## a-HfO2 (6.7 OH/nm²), reaction O-H* + Hf(OiPr)4 → O-Hf(OiPr)3* + iPrOH (Hf(OiPr)4 = tetraisopropoxohafnium) at a full inhibitor layer of (dimethylamino)trimethylsilane (bound by SiMe3(NMe2) + H* → SiC3H9* + C2H7N; 2.5 per nm²), 1.19 nm² surface unit cell
ωB97M-V//r²SCAN+rVV10 results
remark: not checked against measurements; a surface atom is drawn up, over an unknown barrier; one patch of a glass that a learned potential made; the top may be a constrained point on the way into the layer
E_TS relative to the separated reactants: 0.15 eV
transition-state energy difference between the inhibited and uninhibited surfaces (inhibited − uninhibited, each at its best site): 2.89 eV

## a-MoO3 surface (4.1 OH nm⁻²) representing the native oxide of molybdenum, tricarbonyl(trimethylenemethane)ruthenium adsorbed on a full inhibitor layer of bis(dimethylamino)dimethylsilane (bound by SiMe2(NMe2)2 + H* → SiC4H12N* + C2H7N; 2.0 per nm²), 1.46 nm² surface unit cell
r²SCAN+rVV10 results
remark: not checked against measurements; one patch of a glass that a learned potential made
energy of molecular adsorption, with negative values meaning bound: -0.56 eV

## Ru(0001) with a (2×2) overlayer of 0.25 ML O in hcp hollow sites, MoCl5 adsorbed, lateral cell area 1.01 nm², under 10 Pa of gas
transition-state theory on r²SCAN+rVV10 results
remark: not checked against measurements
log₁₀ of the equilibrium fractional surface coverage of the undissociated molecule at 250 °C, reactions excluded: 0.0

## a-SiO2 (4.1 OH/nm²), reaction [C6H5O]* + MoO2Cl2 → Cl* + [C6H5O]MoO2Cl at a full inhibitor layer of phenol (bound by phenol + OH* → C6H5O* + H2O; 4.1 per nm²), lateral cell area 1.45 nm², under 10 Pa of gas
transition-state theory on HSE06-D3(BJ)//r²SCAN+rVV10 results
remark: not checked against measurements; one patch of a glass that a learned potential made; the slab has a lower form; with estimated vibrations
Arrhenius E_a of the reaction from the adsorbed state at 400 °C: 2.28 eV
log k (base 10, k in s⁻¹) for the surface reaction from the adsorbed state at 400 °C: -4.7
log k_b (base 10, backward reaction, s⁻¹) at 400 °C: 3.8
log10 of the reaction probability at 400 °C: -17.6

## clean copper (111) surface, reaction [C3H7O]* + HfCp(NMe2)3 → NMe2* + [C3H7O]Hf(C5H5)(NMe2)2 (HfCp(NMe2)3 = (cyclopentadienyl)tris(dimethylamido)hafnium) at a full inhibitor layer of isopropanol (bound by iPrOH → C3H7O* + ½ H2; 3.4 per nm²), less one molecule per cell,, 1.48 nm² surface unit cell
rev-vdW-DF2//r²SCAN+rVV10 results
remark: not checked against measurements; a lower path may exist
E_TS relative to the separated reactants: 0.83 eV
E_a from the adsorbed state: 1.75 eV

## clean molybdenum (110) surface, inhibitor layer of iodoethane (bound by EtI → C2H5* + I*), 1.54 nm² surface unit cell
RPBE//r²SCAN+rVV10 results
remark: r2SCAN+rVV10 missed its lab check on layers' densities and losses
ΔE per molecule added, θ = 0 → 0.7 nm⁻²: -2.30 eV

## pristine (100) surface of TiN, reaction C8H11O2Si* + H2 → C8H12O2Si + H* at a full inhibitor layer of trimethoxy(phenyl)silane (bound by SiPh(OMe)3 → SiC8H11O2* + CH3O*; 1.1 per nm²), lateral cell area 1.78 nm², under 10 Pa of gas
transition-state theory on optB88-vdW//r²SCAN+rVV10 results
remark: r2SCAN+rVV10 missed its lab check on layers' densities and losses; its electronic state is in doubt; other bonds change too
log10 of the site-normalised net rate (s⁻¹) at 150 °C, parallel reactions not considered: -24.0
log10 of the site-normalised net rate (s⁻¹) at 250 °C, parallel reactions not considered: -19.1
log10 of the site-normalised net rate (s⁻¹) at 350 °C, parallel reactions not considered: -15.8
log10 of the site-normalised net rate (s⁻¹) at 450 °C, parallel reactions not considered: -13.4

## a-Al2O3 (7.2 OH/nm²), reaction SiMe2(NMe2)2 → SiMe2(NMe2)* + NMe2* (with one of the surface's OH pulled off it and onto the Si in the product's settled form, so that the unit has no bond to the surface; SiMe2(NMe2)2 = bis(dimethylamino)dimethylsilane), lateral cell area 1.11 nm², under 10 Pa of gas
transition-state theory on optB88-vdW//r²SCAN+rVV10 results
remark: r2SCAN+rVV10 missed its lab check on sticking probabilities; one patch of a glass that a learned potential made; other bonds change too; the saddle covers only part of the step; the slab has a lower form; with estimated vibrations
log k (base 10, k in s⁻¹) for the surface reaction from the adsorbed state at 250 °C: -5.2

## amorphous WO3 with 4.1 OH per nm² (a model of tungsten's native oxide), carrying the product of MoF6 → MoF5* + F*, reaction MoF5* + H2 → MoHF4* + HF, lateral cell area 1.46 nm², under 10 Pa of gas
transition-state theory on rev-vdW-DF2//r²SCAN+rVV10 results
remark: not checked against measurements; a higher saddle may lie on the way; an unconfirmed saddle; one patch of a glass that a learned potential made; the precursor's own reaction is doubtful
log10 of the site-normalised net rate (s⁻¹) at 150 °C, parallel reactions not considered: -16.8
log10 of the site-normalised net rate (s⁻¹) at 250 °C, parallel reactions not considered: -13.1
log10 of the site-normalised net rate (s⁻¹) at 350 °C, parallel reactions not considered: -10.7
log10 of the site-normalised net rate (s⁻¹) at 450 °C, parallel reactions not considered: -8.9

## clean tungsten (110) surface, reaction HfCl4 → HfCl3* + Cl* at a full inhibitor layer of 1-octanethiol (bound by OctSH → C8H17S* + ½ H2; 6.1 per nm²), lateral cell area 1.48 nm², under 10 Pa of gas
transition-state theory on r²SCAN+rVV10 results
remark: not checked against measurements; a higher saddle may lie on the way; an unconfirmed saddle; the product can fall back, so it assumes a further step that takes 1 s; with estimated vibrations
log10 of the site-normalised net rate (s⁻¹) at 150 °C, parallel reactions not considered: -43.2
log10 of the site-normalised net rate (s⁻¹) at 250 °C, parallel reactions not considered: -37.6
log10 of the site-normalised net rate (s⁻¹) at 350 °C, parallel reactions not considered: -33.8

## amorphous Si3N4 with 4.3 NH2 and 4.3 NH per nm², reaction C8H18O3P* + H* → C8H18 + HO3P* at a full inhibitor layer of octylphosphonic acid (bound by OctPO3H2 + NH2* → PC8H18O3* + NH3; 4.3 per nm²), 1.16 nm² cell
transition-state theory on r²SCAN+rVV10 results
remark: this method missed its lab check on layers' densities and losses; its edge-sharing tetrahedra may be unusually reactive; one patch of a glass that a learned potential made; other bonds change too; the slab has a lower form
log10 of the site-normalised net rate (s⁻¹) at 150 °C, parallel reactions not considered: -19.3
log10 of the site-normalised net rate (s⁻¹) at 250 °C, parallel reactions not considered: -13.0
log10 of the site-normalised net rate (s⁻¹) at 350 °C, parallel reactions not considered: -8.7
log10 of the site-normalised net rate (s⁻¹) at 450 °C, parallel reactions not considered: -5.6

## Si(100)-(2×1) with H-Si-Si-H surface dimers (one H per dimer atom), reaction Si-H* + MoO2Cl2 → Si-MoO2Cl* + HCl (with one of its O inserted into a bond of the surface), lateral cell area 1.18 nm², under 10 Pa of gas
transition-state theory on r²SCAN+rVV10 results
remark: this method missed its lab check on sticking probabilities; a lower, reacted state exists; a spin crossing wasn't calculated; a structure isn't fully relaxed; other bonds change too; the saddle may be that of another motion; with estimated vibrations
log10 of the site-normalised net rate (s⁻¹) at 150 °C, parallel reactions not considered: -8.3
log10 of the site-normalised net rate (s⁻¹) at 250 °C, parallel reactions not considered: -6.6
log10 of the site-normalised net rate (s⁻¹) at 350 °C, parallel reactions not considered: -5.5
log10 of the site-normalised net rate (s⁻¹) at 450 °C, parallel reactions not considered: -4.6

## wurtzite CoO(0001) with 5.7 bridging OH per nm² (a model of cobalt's native oxide), reaction O-H* + Ru(tmm)(CO)3 → O-Ru(CO)3(tmm·H)* (Ru(tmm)(CO)3 = tricarbonyl(trimethylenemethane)ruthenium) at a full inhibitor layer of aniline (bound by aniline + OH* → C6H6N* + H2O; 3.6 per nm²), 1.40 nm² cell, gas at 10 Pa
transition-state theory on rev-vdW-DF2//r²SCAN+rVV10 results
remark: not checked against measurements; an upper limit; from a constrained structure, not a true saddle; the final products' energy is unknown; the true top may be higher; this method nearly closes the oxide's gap; with estimated vibrations
log10 of the site-normalised net rate (s⁻¹) at 150 °C, parallel reactions not considered: -28.0
log10 of the site-normalised net rate (s⁻¹) at 250 °C, parallel reactions not considered: -22.8
log10 of the site-normalised net rate (s⁻¹) at 350 °C, parallel reactions not considered: -19.2